## LiRhS2 (P-3m1), at 300 K
r²SCAN results
median phonon mean free path for heat conduction: 27 nm
thermal-conductivity-weighted median phonon group velocity: 3.7 km/s
median lifetime of heat-carrying phonons: 6.5 ps

## GaSbS₃ (No. 62)
r²SCAN and r²SCAN+rVV10 results
ε∞: 8.02
ε_ion: 26.2
n: 2.83
birefringence δ: 0.561
normal-incidence reflectance below the band gap: 0.228
αe: 19.0 Å³ per formula unit

## B11 TiCu
r²SCAN results
plasma energy ħω_p along a: 4.6 eV
c-axis plasma frequency: 3.7 eV

## Li₃BP₂O₈ (No. 2)
r²SCAN results
F_vib(50 K): 101 meV/atom
F_vib(100 K): 101 meV/atom
F_vib(200 K): 95 meV/atom
F_vib(298 K): 85 meV/atom
F_vib(600 K): 22 meV/atom
F_vib(1000 K): -110 meV/atom